Calculated properties

According to DFT-PBEsol, a 5-atom Ag cluster on bare W-terminated WC(0001) (most stable structure located, not reacted with the substrate) (remark: the same calculation in r2SCAN+rVV10 missed its lab check; a larger cell may hold a lower, longer shape) has an E_(N−1) + E_1 − E_N (adsorbed clusters and isolated adatom) of 0.24 eV.
At the r2SCAN+rVV10 level, the reaction O-H* + MoO2Cl2 → O-MoO2Cl* + HCl at a full inhibitor layer of butanal (bound by butanal + H* → C4H9O*; 3.0 per nm²) on hydroxylated monoclinic ZrO2(-111) facet bearing 4.5 bridging OH groups per square nanometer (1.33 nm² surface unit cell) (remark: not checked against measurements; a lower path may exist; from a constrained structure, not a true saddle; the top may be a constrained point on the way into the layer) shows a ΔE‡ relative to the separated reactants of -0.43 eV and a TS energy on the inhibited surface relative to that on the uninhibited surface, each at its best site of 1.74 eV.
At the transition-state theory on rev-vdW-DF2//r2SCAN+rVV10 level, the reaction MoO2Cl2 → MoO2Cl* + Cl* on amorphous WO3 with 4.1 × 10¹⁴ OH/cm² (model of W native oxide) (1.46 nm² periodic slab, gas held at 10 Pa) (remark: this method missed its lab check on sticking probabilities; one patch of a glass that a learned potential made; the product can fall back, so it assumes a further step that takes 1 s; the saddle may be that of another motion; with estimated vibrations) shows a log10 of the net rate per site in s⁻¹ at 150 °C, for this reaction in the absence of competing ones of -9.1, a log10 of the net rate per site in s⁻¹ at 250 °C, for this reaction in the absence of competing ones of -10.0, a log10 of the net rate per site in s⁻¹ at 350 °C, for this reaction in the absence of competing ones of -10.6 and a log10 of the net rate per site in s⁻¹ at 450 °C, for this reaction in the absence of competing ones of -11.1.
According to DFT-HSE06, Ga-site C (CGa) in α-gallium(III) oxide (atoms exchanged with reservoirs of the pure elements) (remark: not checked against measurements) has a defect formation energy E^f for a mid-gap Fermi level of 3.38 eV, a ground-state defect charge for E_F − E_V = E_g/2 of 1 e and a defect formation energy at the valence band maximum (q = +1) of 1.06 eV.
According to PBEsol on r2SCAN geometries, Sc-site Au (AuSc) in cubic scandium trialuminide [Pm-3m, No. 221] (chemical potentials bounded by the elemental phases or spontaneous vacancy formation, competing compounds not considered) (remark: not checked against measurements) has a defect formation energy of dissolved Au, Al-rich chemical potentials, bulk Au reference of 0.50 eV and a defect formation energy of dissolved Au, Sc-rich chemical potentials, bulk Au reference of 2.39 eV.
According to r2SCAN+rVV10, (111)-oriented polar orthorhombic Hf0.5Zr0.5O2 (space group Pca2_1) between short-circuited (0001)-oriented ruthenium electrodes (6 cation planes thick, ordered alloy, hcp Ru strained to fit the film, abrupt single-domain model, polarization counted from cubic fluorite, with 1 O added for each outermost cation at its top interface, polarized toward the top interface) (remark: the same calculation in HSE06 missed its lab check) has an electron Schottky barrier height with polarization pointing away from the interface of 1.88 eV, an electron SBH at the interface on the head side of the polarization vector of 2.64 eV, a hole barrier height for polarization directed away from the interface of 2.72 eV and a hole SBH at the interface on the head side of the polarization vector of 1.96 eV.
According to B2GP-PLYP-D3(BJ)//ωB97X-D3(BJ), the gas-phase dissociation HNEtMe → NEtMe + H (parent molecule: ethylmethylamine) (remark: not checked against measurements) has a ΔE_diss(0 K) of 3.85 eV.
At the ωB97M-V//ωB97X-D3(BJ) level, gaseous AlH2(hmds) (name: (bis(trimethylsilyl)amido)dihydridoaluminium) shows an ionisation energy (vertical) of 8.88 eV.